Simulation summary

r²SCAN+rVV10 predicts that orthorhombic CrISe (Pmmn) has a mass density of 5.21 g/cm^3, an energy relative to competing phases of 5 meV atom⁻¹ and a cohesive energy (E_coh) of 3.38 eV per atom.
r²SCAN+U predicts that Fe4Si5O5(PO4)(P2O7)5 (P1) has a mass density of 2.95 g/cm^3 and an energy relative to competing phases of 28 meV atom⁻¹.
r²SCAN+U gives TiIrF5 (C2/c) a mass density of 5.74 g/cm^3 and an energy relative to competing phases of 427 meV atom⁻¹.
r²SCAN+rVV10 gives WZn3As4 (Pmn21) a mass density of 6.26 g/cm^3, an energy relative to competing phases of 202 meV atom⁻¹ and a cohesive energy (E_coh) of 3.18 eV per atom.
r²SCAN+rVV10 predicts that monoclinic F5PZn4 (P2) has a mass density of 4.87 g/cm^3, an energy relative to competing phases of 37 meV atom⁻¹ and a cohesive energy (E_coh) of 3.46 eV per atom.
r2SCAN predicts that Mn2FeSn (P4/mmm) has a mass density of 7.71 g/cm^3, an energy relative to competing phases of 56 meV atom⁻¹, a cohesive energy (E_coh) of 3.58 eV per atom and an electronic density of states at the Fermi level N(EF) of 0.59 per eV per atom.
r²SCAN+D4 predicts that Sb4As2Te3 (R-3m) has a mass density of 6.21 g/cm^3 and an electronic density of states at the Fermi level N(EF) of 0.081 per eV per atom.
r²SCAN+U predicts that monoclinic CuMgO6V2 (C2) has a mass density of 4.39 g/cm^3 and an energy relative to competing phases of 42 meV atom⁻¹.
r²SCAN+rVV10 gives rhombohedral Cd3RuSn (R-3m) a mass density of 7.86 g/cm^3 and a cohesive energy (E_coh) of 2.85 eV per atom.
r2SCAN gives orthorhombic Co4Mn3Pt (Amm2) a mass density of 9.84 g/cm^3, an energy relative to competing phases of 163 meV atom⁻¹, a cohesive energy (E_coh) of 4.42 eV per atom and an electronic density of states at the Fermi level N(EF) of 0.52 per eV per atom.
r2SCAN predicts that rhombohedral Cl3GaMg (R-3c) has a mass density of 2.83 g/cm^3, an energy relative to competing phases of 112 meV atom⁻¹ and a cohesive energy (E_coh) of 3.24 eV per atom.
r2SCAN predicts that monoclinic ordered In0.4Al0.6N (C2) has a mass density of 5.17 g/cm^3, an energy relative to competing phases of 48 meV atom⁻¹ and a cohesive energy (E_coh) of 4.92 eV per atom.
rev-vdW-DF2 gives rhombohedral CI2Zr2 (R-3m) a mass density of 6.51 g/cm^3, an energy relative to competing phases of -9 meV atom⁻¹ and an electronic density of states at the Fermi level N(EF) of 0.17 per eV per atom.
r2SCAN predicts that monoclinic AlCoGa (Cc) has a mass density of 6.81 g/cm^3, an energy relative to competing phases of 163 meV atom⁻¹, a cohesive energy (E_coh) of 3.91 eV per atom and an electronic density of states at the Fermi level N(EF) of 0.37 per eV per atom.
rev-vdW-DF2 gives MgTiS2Cl2 (P-3m1) a mass density of 2.77 g/cm^3 and an energy relative to competing phases of 27 meV atom⁻¹.
r2SCAN gives tetragonal ordered Ba0.5Sr0.5HfN2 (P4/nmm) a mass density of 7.65 g/cm^3, an energy relative to competing phases of 4 meV atom⁻¹ and a cohesive energy (E_coh) of 6.06 eV per atom.
r2SCAN gives hexagonal B3Co3Pd4 (P63mc) a mass density of 9.60 g/cm^3, a cohesive energy (E_coh) of 5.02 eV per atom and an electronic density of states at the Fermi level N(EF) of 0.326 per eV per atom.
r2SCAN predicts that tetragonal InN3Zn3 (P42/nmc) has a mass density of 6.53 g/cm^3, an energy relative to competing phases of 7 meV atom⁻¹, a cohesive energy (E_coh) of 3.07 eV per atom and an electronic density of states at the Fermi level N(EF) of 0.00 per eV per atom.
r²SCAN+U gives BaCoPtO4 (P-1) a mass density of 7.71 g/cm^3 and an energy relative to competing phases of 63 meV atom⁻¹.
r²SCAN+U+rVV10 gives monoclinic CoI7TiY (C2) a mass density of 4.26 g/cm^3 and an energy relative to competing phases of 189 meV atom⁻¹.
r2SCAN predicts that triclinic NRb (P-1) has a mass density of 2.18 g/cm^3, a cohesive energy (E_coh) of 2.91 eV per atom and an electronic density of states at the Fermi level N(EF) of 0.49 per eV per atom.
Measurements on O2W (P21/c) find a density of 10.82 g/cm³ (MoO2 type, monoclinic, X-ray) and a cohesive energy of 6.71 eV per atom (heats of formation). r²SCAN+rVV10 gives monoclinic O2W a mass density of 10.84 g/cm^3, a cohesive energy (E_coh) of 6.84 eV per atom and an electronic density of states at the Fermi level N(EF) of 0.129 per eV per atom.
r²SCAN+rVV10 predicts that triclinic S5Si2 (P1) has a mass density of 2.05 g/cm^3, an energy relative to competing phases of 15 meV atom⁻¹ and a cohesive energy (E_coh) of 4.20 eV per atom.
In the lab, S3Sc2 (Fddd) shows a density of 2.91 g/cm³ (orthorhombic, 298 K) and a cohesive energy of 5.71 eV per atom (heats of formation). r²SCAN+rVV10 gives orthorhombic S3Sc2 (Fddd) a mass density of 2.94 g/cm^3, an energy relative to competing phases of -112 meV atom⁻¹ and a cohesive energy (E_coh) of 5.75 eV per atom.